With DFT (r2SCAN), we obtain for Sr2SiO3Cl2 (#87) a K0 of 63 GPa. With DFT (r2SCAN), we obtain for Li4AgCu3F12 (Im-3) a magnetization of 0.12 T and a spin polarization P at the Fermi energy of 100 %. Calculations on Ba4Ir2Ga3 (C2/m) with DFT (r2SCAN) yield an Ir–Ga nearest-neighbor distance of 2.55 Å, a Ba–Ir nearest-neighbor distance of 3.08 Å and a Ba–Ga nearest-neighbor distance of 3.26 Å. Calculations on Mg6ZnFeO8 (#65) with r2SCAN+U yield a pressure coefficient of the band gap dE_g/dP of 32.7 meV/GPa, a computed volumetric deformation potential of the energy gap of -5.62 eV, a d(log moment)/d(log volume) of 0.08 and a hydrostatic bulk modulus of 172 GPa. Calculations on SrZnGa2Sn (#44) with DFT (r2SCAN) yield a density of states at the Fermi level of 0.18 per eV per atom. Calculations on C10H8CuN2O6V2 (#2) with r2SCAN+rVV10 yield a magnetization of 0.039 T. With DFT (r2SCAN), we obtain for NbPt6Cu (#123) an ε″ (interband, 3 eV) of 19 and an ε″ (interband, 5 eV) of 7.0. Calculations on Sm2BiO2 (I4/mmm) with DFT (r2SCAN) yield a n(O 2p) per atom summed over filled states of 4.8 and a band center ε_2p − EF of occupied O states of -4.55 eV. Calculations on Mg4AuBi (#123) with DFT (r2SCAN) yield a density of states at the Fermi level with spin-orbit coupling of 0.32 per eV per atom. Calculations on HgCdBr4 (#115) with r2SCAN+rVV10 yield a Cd–Br nearest-neighbor distance of 2.61 Å and a Hg–Br nearest-neighbor distance of 2.64 Å. With hybrid DFT (HSE06), we obtain for K3LiNiO4 (#15) a computed minimum direct band gap of 1.48 eV. With DFT (r2SCAN), we obtain for CaLuCuSe3 (#63) a n(Lu 5d) per atom summed over filled states of 2.0, a n(Lu 4f) per atom summed over filled states of 14, an occupied Lu 4f band centre relative to the VBM of -5.01 eV, a n(Cu 3d) per atom summed over filled states of 9.8, an occupied Cu 3d band centre relative to the VBM of -2.09 eV and a n(Se 4p) per atom summed over filled states of 4.9. With r2SCAN+rVV10, we obtain for Tl3Ca2NpTe6 (C2/m) a Np–Te nearest-neighbor distance of 3.03 Å, a Ca–Te nearest-neighbor distance of 3.17 Å and a Tl–Te nearest-neighbor distance of 3.36 Å. With r2SCAN+rVV10, we obtain for C40H28N2NiO6 (P-1) a H–C nearest-neighbor distance of 1.08 Å, a C–O nearest-neighbor distance of 1.26 Å, a N–C nearest-neighbor distance of 1.34 Å, a shortest C–C bond length of 1.38 Å and a Ni–O nearest-neighbor distance of 2.04 Å. With DFT (r2SCAN), we obtain for Fe2AlSi (#225) an elastic constant C11 of 404 GPa, an elastic constant C12 of 160 GPa and an elastic constant C44 of 161 GPa. Calculations on Th2Cu (#140) with DFT (r2SCAN) yield a N_6d(EF) of Th in states/(eV·Th atom) of 1.00, a N_5f(EF) of Th in states/(eV·Th atom) of 0.37 and a N_3d(EF) of Cu in states/(eV·Cu atom) of 0.13. Calculations on La3MgZn (Cmcm) with DFT (r2SCAN) yield a magnetic moment of 0.00 Bohr magnetons per atom. Calculations on Zr2GeSiTe2 (#115) with r2SCAN+rVV10 yield a C_abs/V of a small sphere in water (400–700 nm) of 9.8 μm²/μm³ and a C_abs/V of a small sphere in water (700–1350 nm) of 7.9 μm²/μm³. With DFT (r2SCAN), we obtain for LaNiZn (C2/m) a reflectivity at 450 nm of 56 %, a reflectivity at 550 nm of 54 %, a reflectivity at 633 nm of 56 % and a reflectivity at 650 nm of 57 %. Calculations on CsUSeS (#160) with hybrid DFT (HSE06) yield a computed minimum direct band gap of 0.56 eV. Calculations on LaYCuGa (#216) with DFT (r2SCAN) yield a La–Cu nearest-neighbor distance of 3.15 Å, an Y–Cu nearest-neighbor distance of 3.15 Å and an Y–Ga nearest-neighbor distance of 3.15 Å. Calculations on Ba2InN (#63) with r2SCAN+rVV10 yield a N_5d(EF) of Ba in states/(eV·Ba atom) of 0.17, a N_5s(EF) of In in states/(eV·In atom) of 0.026, a N_5p(EF) of In in states/(eV·In atom) of 0.92 and a N_2p(EF) of N in states/(eV·N atom) of 0.27. Calculations on Rb2Li2HfSe4 (#12) with r2SCAN+rVV10 yield an effective mass of electrons of 0.52 m0. Calculations on La4BiAsS2 (#10) with r2SCAN+rVV10 (remark: metallic, and in good metals electrons carry most of the heat) yield a Pugh's ratio B/G of 1.78, a longitudinal elastic wave velocity (vl) of 4.40 km/s, a sound velocity vT (shear mode) of 2.50 km/s, a Debye-averaged speed of sound of 2.78 km/s, a T_Debye of 269 K and a minimum lattice thermal conductivity of 0.55 W/(m·K). With r2SCAN+rVV10, we obtain for C10H22Cl6Ga2Se2 (#2) a computed band gap of 4.73 eV. Calculations on Ti8Al2C3N3 (P-3m1) with DFT (r2SCAN) yield an E_f of -1.26 eV/atom. With DFT (r2SCAN), we obtain for YNi2CuGa4 (#166) an unscreened plasma energy of the conduction electrons of 5.29 eV, a smallest principal value of unscreened ħω_p of 3.61 eV, a lowest plasmon energy ħω_pl of 14.60 eV, a −ε1/ε2 at 633 nm of 0.12, a solar absorptivity of the opaque material of 39 % and a luminous transmittance of a 10 nm thick film of 36 %. Calculations on AgCo2F12 (#2) with hybrid DFT (HSE06) yield a magnitude of the largest Co magnetic moment within atomic spheres of 3.25 Bohr magnetons, a magnitude of the largest F magnetic moment within atomic spheres of 0.40 Bohr magnetons and a magnitude of the largest Ag magnetic moment within atomic spheres of 0.37 Bohr magnetons. Calculations on Sc4AuS2 (#63) with DFT (r2SCAN) yield a density of states at the Fermi level of 0.43 per eV per atom. Calculations on Yb2AmTaO6 (#14) with DFT (r2SCAN) yield a density of states at the Fermi level of 0.86 per eV per atom. Calculations on MnCo4Zn2 (#65) with DFT (r2SCAN) yield a N_3d(EF) of Mn in states/(eV·Mn atom) of 0.37, a N_3d(EF) of Co in states/(eV·Co atom) of 0.86 and a N_3d(EF) of Zn in states/(eV·Zn atom) of 0.012. With hybrid DFT (HSE06), we obtain for Rb2Pb4O7 (#2) a computed minimum direct band gap of 2.03 eV, a computed Eg^SOC of 1.95 eV and a computed minimum vertical band gap in the presence of SOC of 2.05 eV.